Calculated properties

formula, symmetry, theory, volume [Å³ per atom]
AuPd₁₆Se₃₁, P1, r2SCAN, 20.7
ordered W₀.₅Mo₀.₅Si₂, P4/mmm, r2SCAN, 13.4
Al₃Co₂Lu₃, Cmcm, r2SCAN, 18.8
Ba₁₆Cu₃₁LiO₃₂, C2/m, HSE06, 16.7